{"formula": "near-interface N_Si in the Si3N4/Si(001) system", "case": "4.3 Å on the silicon side of interface no. 1", "xc": "r2SCAN", "remark": "one site in one model; one charge is only metastable; the same calculation in HSE06 missed its lab check", "+1/0 trap level above the silicon valence band edge [eV]": 0.80}
{"formula": "O vacancy decorated with 2 H atoms in the interfacial region of Si4O5N2 on Si(001)", "case": "at a depth of 1.5 Å in amorphous Si4O5N2 from interface 1", "xc": "HSE06", "remark": "one site in one model; one charge is only metastable; the passivant doesn't stay bonded at the defect; this method missed its lab check", "+2/0 trap level above the silicon valence band edge [eV]": -0.22}
{"formula": "interstitial C near the interface of HfO2/SiO2 on Si(001) (model 2)", "case": "0.1 Å into the amorphous SiO2 from interface 3, the second interface of SiO2 with HfO2, bonded to 2 O + 1 Si at charge +2, bonded to 1 Hf + 1 O + 1 Si at charge -1", "xc": "TASK", "remark": "one site in one model; one charge is only metastable; includes a wider rearrangement of the stack; not converged with the cell's size; the same calculation in HSE06 missed its lab check", "+1/0 trap level above the silicon valence band edge [eV]": -0.22}
{"formula": "V_O defect in the interface region of SiO2 on Si(110)", "case": "at a depth of 3.4 Å in amorphous SiO2 from interface 2, 2-fold coordinated by Si", "xc": "HSE06", "remark": "one site in one model; one charge is only metastable; the carrier is trapped on other atoms nearby; its rebonding leaves an atom further out short of a bond; this method missed its lab check", "+1/0 trap level above the silicon valence band edge [eV]": -0.81, "thermodynamic transition level (+1/0), energy below the conduction band minimum of Si [eV]": 1.93, "defect level (+1/0) above E_V of a-SiO2 [eV]": 2.79, "CTL (+1/0) depth below the a-SiO2 CBM [eV]": 4.68}
{"formula": "nitrogen vacancy with added fluorine near the interface between Si2N2O and (001) silicon", "case": "0.2 Å on the silicon side of interface no. 1", "xc": "HSE06", "remark": "one site in one model; this method missed its lab check", "+2/0 trap level above the silicon valence band edge [eV]": 0.05}
{"formula": "near-interface H interstitial in Al2O3/Si(001)", "case": "0.2 Å into the amorphous Al2O3 from interface 1, the upper (001) face of Si against Al2O3, bonded to 1 O at charge +1, bonded to 1 Si at charge -1", "xc": "HISS", "remark": "one site in one model; a metastable level in HSE06; its rebonding leaves an atom further out short of a bond; the same calculation in HSE06 missed its lab check", "0/-1 trap level above the silicon valence band edge [eV]": 0.77}